Computed values

* a free-standing (011) film of 8 cation layers cut from polar orthorhombic (Pca21) ZrO2, polar axis c, with 2 × (O replaced by 2 F) on each face per 38 Å² cell: r2SCAN on r2SCAN+rVV10 geometries (remark: not checked against measurements; includes the effect of the field from its faces' net charge; the bare film is only metastable; it may have no barrier to the lower form; only metastable) substitution energy per O replaced with 2 F, relative to the clean slab, with HF as reactant and H₂O as by-product (negative if exothermic) -2.434 eV
* substrate-free Hf₀.₅Zr₀.₅O₂ film with a thickness of 8 cation layers, cut parallel to the (011) plane of the polar Pca21 crystal, polar axis c, Hf/Zr alternating plane by plane, 1×[3 O replaced with 2 N] per 37 Å² on each face: PBEsol on r2SCAN+rVV10 geometries (remark: not checked against measurements; includes the effect of the field from its faces' net charge; the bare film is only metastable) formation energy from the clean slab per 2 N substituted for 3 O (NH₃ consumed, H₂O released, negative if exothermic) 3.686 eV
* substrate-free HfO₂ film with a thickness of 6 cation layers, cut parallel to the (010) plane of the polar Pca21 crystal, P ∥ c, 3 H₂O(ads) per face, 26 Å² cell: one-shot HSE06 on r2SCAN+rVV10 orbitals and geometries (remark: the same calculation in r2SCAN+rVV10 missed its lab check; the bare film is only metastable) [E(slab + n H₂O) − E(bare slab) − n E(H₂O)]/n -1.241 eV